the reactant complex of the gas-phase reaction HfI4 + Si(OOH)(OSiH3)3 → Hf(OOSi(OSiH3)3)I3 + HI, singlet; second reactant: a molecular model of a hydroperoxide; surface modeled: silica / PBE0-D3(BJ)//ωB97X-D3(BJ) (remark: not checked against measurements) / ΔH_298 with respect to the isolated reactants -77.8 kJ mol⁻¹
reactant complex of the gas-phase oxidative addition Ru(tmm)(CO)2 + N2H4 → Ru(NH2)2(tmm)(CO)2, singlet; tmm: trimethylenemethane / PBE0-D3(BJ)//ωB97X-D3(BJ) (remark: not checked against measurements) / ΔH_298 with respect to the isolated reactants -128.2 kJ mol⁻¹
pre-reactive complex for the oxidative addition reaction RhCl(PF3) + SiH2Cl2 → RhH(SiHCl2)Cl(PF3) in the gas phase, 2S+1 = 3 / ωB97M-V//ωB97X-D3(BJ) (remark: not checked against measurements) / ΔH_298 with respect to the isolated reactants -48.9 kJ mol⁻¹
product complex (PC) for the ligand exchange MoOCl3(g) + AlH(CH3)2(g) → MoH(O)Cl2(g) + Al(CH3)2Cl(g), doublet state / PBE0-D3(BJ)//ωB97X-D3(BJ) (remark: not checked against measurements) / ΔH_298 with respect to the isolated reactants -193.5 kJ mol⁻¹
product complex of the gas-phase silylation Ru(Me-amd)2(CO)2 + Si2H6 → Ru(Me-amd)(SiH3)(CO)2 + SiH3N(C(CH3)(NCH3))(CH3), singlet; Me-amd: N,N'-dimethylacetamidinate / PBE0-D3(BJ)//ωB97X-D3(BJ) (remark: not checked against measurements) / ΔH_298 with respect to the isolated reactants -98.5 kJ mol⁻¹
reactant complex of the gas-phase reaction Ru(cyclo[CHCHCHCHN])(EtCp) + Si(NH2)4 → Ru(EtCp)(NH2) + Si(NH2)3(cyclo[NCHCHCHCH]), singlet; second reactant: a molecular model of an amino group; surface modeled: silicon nitride / ωB97M-V//ωB97X-D3(BJ) (remark: not checked against measurements) / ΔH_298 with respect to the isolated reactants -27.8 kJ mol⁻¹
the reactant complex of the gas-phase oxidative addition Co(CO)3 + NH3 → CoH(NH2)(CO)3, doublet / PW6B95-D3(BJ)//ωB97X-D3(BJ) (remark: not checked against measurements) / ΔH_298 with respect to the isolated reactants -59.0 kJ mol⁻¹
pre-reaction complex of the gas-phase protolysis TiBr4 + CH3OH → Ti(CH3O)Br3 + HBr, in the singlet electronic state / PW6B95-D3(BJ)//ωB97X-D3(BJ) (remark: not checked against measurements) / ΔH_298 with respect to the isolated reactants -44.2 kJ mol⁻¹
ligand-transfer intermediate in the gas-phase reaction MoF5 + Al(CH3)3 → Mo(CH3)F4 + Al(CH3)2F, doublet, with both the old and the new bonds, off the path / ωB97M-V//ωB97X-D3(BJ) (remark: not checked against measurements) / ΔH_298 with respect to the isolated reactants -142.7 kJ mol⁻¹
reactant complex of the gas-phase abstraction MoH2Cp2 + Cl → MoHCp2 + HCl, doublet state / PBE0-D3(BJ)//ωB97X-D3(BJ) (remark: not checked against measurements) / ΔH_298 with respect to the isolated reactants -157.3 kJ mol⁻¹
the reactant complex of the gas-phase reaction Si(OCH3)3(CH2CH2CH3) + C6H5OH → Si(OCH3)2(OC6H5)(CH2CH2CH3) + CH3OH, singlet; second reactant: a molecular model of a phenolic hydroxyl; surface modeled: an oxidised carbon mask, or a resist / PBE0-D3(BJ)//ωB97X-D3(BJ) (remark: not checked against measurements) / ΔH_298 with respect to the isolated reactants -39.7 kJ mol⁻¹
reactant complex of the gas-phase reaction Hf(CH3O)3Cp + SiH3OH → Hf(OSiH3)(CH3O)3 + CpH, singlet; second reactant: a molecular model of a lone silanol, in its smallest model; surface modeled: silica / PW6B95-D3(BJ)//ωB97X-D3(BJ) (remark: not checked against measurements) / ΔH_298 with respect to the isolated reactants -48.6 kJ mol⁻¹
pre-reaction complex of the gas-phase addition WOF4 + NH3 → W(NH2)(OH)F4, in the singlet electronic state / PW6B95-D3(BJ)//ωB97X-D3(BJ) (remark: not checked against measurements) / ΔH_298 with respect to the isolated reactants -66.5 kJ mol⁻¹
product complex of the gas-phase ligand exchange Mo(N(CH3)2)4 + SiH2Cl2 → Mo(N(CH3)2)3Cl + SiH2ClN(CH3)2, in the singlet electronic state / PBE0-D3(BJ)//ωB97X-D3(BJ) (remark: not checked against measurements) / ΔH_298 with respect to the isolated reactants -73.6 kJ mol⁻¹
reactant-side complex (gas-phase insertion, WOF4 + SiH2 → WO(SiH2F)F3), in the singlet electronic state / PBE0-D3(BJ)//ωB97X-D3(BJ) (remark: not checked against measurements) / ΔH_298 with respect to the isolated reactants -41.5 kJ mol⁻¹
product complex of the gas-phase ligand exchange SiH(N(CH3)2)3 + AlH3 → SiH2(N(CH3)2)2 + AlH2(N(CH3)2), in the singlet electronic state / ωB97M-V//ωB97X-D3(BJ) (remark: not checked against measurements) / ΔH_298 with respect to the isolated reactants -122.0 kJ mol⁻¹
initial complex of RhH(CO)4 with AlCl3 on the gas-phase ligand-exchange pathway to RhCl(CO)4 + AlHCl2, in the singlet electronic state / r2SCAN-D4//ωB97X-D3(BJ) (remark: not checked against measurements) / ΔH_298 with respect to the isolated reactants -47.7 kJ mol⁻¹
product complex (PC) for the ligand exchange HfCl4(g) + Zn(C2H5)2(g) → Hf(C2H5)Cl3(g) + Zn(C2H5)Cl(g), in the singlet electronic state / ωB97M-V//ωB97X-D3(BJ) (remark: not checked against measurements) / ΔH_298 with respect to the isolated reactants -49.7 kJ mol⁻¹
reactant complex of the gas-phase ligand exchange MoCp2Cl2 + AlH3 → MoHCp2Cl + AlH2Cl, in the singlet electronic state / r2SCAN-D4//ωB97X-D3(BJ) (remark: not checked against measurements) / ΔH_298 with respect to the isolated reactants -109.8 kJ mol⁻¹
pre-reactive complex in the gas-phase reaction of WCl5 with SiH(OSiH3)3 to give WHCl4 and SiCl(OSiH3)3, doublet; second reactant: a molecular model of a hydride; surface modeled: silica / ωB97M-V//ωB97X-D3(BJ) (remark: not checked against measurements; strong spin-orbit coupling is left out) / ΔH_298 with respect to the isolated reactants -56.0 kJ mol⁻¹
reactant complex of the gas-phase protolysis Ni(tmeda)Cl2 + HCOOH → Ni(tmeda)(HCOO)Cl + HCl, triplet; tmeda: tetramethylethylenediamine / ωB97M-V//ωB97X-D3(BJ) (remark: not checked against measurements) / ΔH_298 with respect to the isolated reactants -64.6 kJ mol⁻¹
the reactant complex of the gas-phase insertion Al(CH3)2Cl + SiH2 → Al(SiH2CH3)(CH3)Cl, singlet / PW6B95-D3(BJ)//ωB97X-D3(BJ) (remark: not checked against measurements) / ΔH_298 with respect to the isolated reactants -130.7 kJ mol⁻¹
reactant complex of the gas-phase reaction CoCp(CO)2 + Si(OH)4 → Co(OSi(OH)3)(CO)2 + CpH, singlet; second reactant: a molecular model of a silanol, in a model with no Si-H; surface modeled: silica / PW6B95-D3(BJ)//ωB97X-D3(BJ) (remark: not checked against measurements) / ΔH_298 with respect to the isolated reactants -27.7 kJ mol⁻¹
reactant complex of the gas-phase oxidative addition Ir(EtCp) + NH3 → IrH(EtCp)(NH2), 2S+1 = 3 / ωB97M-V//ωB97X-D3(BJ) (remark: not checked against measurements; strong spin-orbit coupling is left out) / ΔH_298 with respect to the isolated reactants -156.1 kJ mol⁻¹